{"compound": "rhombohedral Sr2AsI", "space_group": "R-3m", "method": "diffusion Monte Carlo on cohesion (with LDA's fixed nodes)", "cohesive energy by diffusion Monte Carlo [eV per atom]": 3.64}